First-principles data

gaseous ZnCl(dmae)⁺, doublet, rearranged, cation of: chloro(2-dimethylaminoethoxo)zinc
functional: ωB97X-D3(BJ)
distance between the zinc and chlorine atoms: 2.062 Å
distance between the zinc and oxygen atoms: 1.797 Å
distance between the zinc and nitrogen atoms: 4.610 Å

gaseous ZnCl(iPr-amd), name: chloro(N,N'-diisopropylacetamidinato)zinc
functional: ωB97X-D3(BJ)
distance between the zinc and chlorine atoms: 2.128 Å
length of the shortest bond between central Zn and ligand N: 2.003 Å
center-to-ligand d$_{max}$(Zn–N): 2.008 Å
minimum Cl-Zn-N angle: 146 °
largest Cl–Zn–N bond angle: 147 °
N–Zn–N angle: 67 °

gaseous ZnCl(NEtMe), name: chloro(ethylmethylamido)zinc
functional: ωB97X-D3(BJ)
distance between the zinc and chlorine atoms: 2.095 Å
distance between the zinc and nitrogen atoms: 1.805 Å
∠Cl–Zn–N: 179 °

entrance-channel complex of the gas-phase ZnCl$_2$ + Al(C$_2$H$_5$)$_3$ → Zn(C$_2$H$_5$)Cl + Al(C$_2$H$_5$)$_2$Cl exchange reaction, spin multiplicity 1
functional: ωB97X-D3(BJ)
Zn–Cl separation for the bond that undergoes scission in the reaction: 2.19 Å
Mayer bond order of the reaction's scissile Zn–Cl bond: 0.82
Al–C separation for the bond that undergoes scission in the reaction: 1.99 Å
Mayer bond order of the reaction's scissile Al–C bond: 0.96
Zn-C bond distance (bond that forms during the reaction): 3.33 Å
Mayer bond order (MBO) of the Zn–C bond created during the reaction: 0.00

gaseous ZnCl2(NMe3)⁻, doublet, anion of: dichloro(trimethylamine)zinc
functional: ωB97X-D3(BJ)
distance between the central Zn atom and a coordinating Cl atom: 2.333 Å
distance between the zinc and nitrogen atoms: 2.291 Å
Cl–Zn–Cl angle: 115 °
∠Cl–Zn–N: 94 °

gaseous ZnCl(NHEt)
functional: PBE0-D3(BJ)
Zn-L bond length (L bound through Cl): 2.076 Å
Zn-L bond length (L bound through N): 1.794 Å
IAO partial charge of the central Zn atom: 1.33 e
Bader charge of the central Zn atom: 1.08 e

the transition state of the gas-phase ligand exchange WOCl4 + Zn(C2H5)2 → WO(C2H5)Cl3 + Zn(C2H5)Cl, singlet path
functional: ωB97X-V
bond-forming Zn···Cl distance: 2.45 Å
Zn–Cl Mayer bond order (forming bond): 0.38

gaseous [ZnCl(NEtMe)]2
functional: PBE0-D3(BJ)
Zn-L bond length (L bound through Cl): 2.125 Å
Zn-L bond length (L bound through N): 2.008 Å
IAO partial charge of the central Zn atom: 1.35 e
Bader charge of the central Zn atom: 1.12 e
through-space distance between the two central atoms: 2.766 Å

gaseous ZnCl2, name: zinc dichloride
functional: ωB97X-D3(BJ)
distance between the central Zn atom and a coordinating Cl atom: 2.083 Å
Cl–Zn–Cl angle: 180 °

gaseous ZnCl(NC4H8), NC4H8: pyrrolidino
functional: PBE0-D3(BJ)
Zn-L bond length (L bound through Cl): 2.074 Å
Zn-L bond length (L bound through N): 1.791 Å
IAO partial charge of the central Zn atom: 1.33 e
Bader charge of the central Zn atom: 1.08 e

gaseous ZnCl(OiPr), name: chloro(isopropoxo)zinc
functional: ωB97X-D3(BJ)
distance between the zinc and chlorine atoms: 2.087 Å
distance between the zinc and oxygen atoms: 1.771 Å
∠Cl–Zn–O: 176 °

gaseous ZnCl(NSi2H6), NSi2H6: disilylamido
functional: PBE0-D3(BJ)
Zn-L bond length (L bound through Cl): 2.067 Å
Zn-L bond length (L bound through N): 1.810 Å
IAO partial charge of the central Zn atom: 1.36 e
Bader charge of the central Zn atom: 1.11 e

gaseous ZnCl(SH)
functional: PBE0-D3(BJ)
Zn-L bond length (L bound through Cl): 2.078 Å
Zn-L bond length (L bound through S): 2.135 Å
IAO partial charge of the central Zn atom: 1.26 e
Bader charge of the central Zn atom: 0.98 e

homogeneous gas reaction in which ZnCl$_2$ and AlH(CH$_3$)$_2$ swap ligands to yield ZnHCl and Al(CH$_3$)$_2$Cl
functional: ωB97X-D3(BJ)
r(Zn–Cl) of the reacting bond in the first reactant: 2.08 Å
Zn–Cl Mayer bond order in the first reactant (reacting bond): 1.10
q$_{Hirshfeld}$(Zn) in the first reactant: 0.56 e
d(Al–H) of the reacting bond in the second reactant: 1.59 Å
Mayer bond order of the second reactant's reacting aluminum–hydrogen bond: 0.94
Al Hirshfeld charge (reactant 2): 0.55 e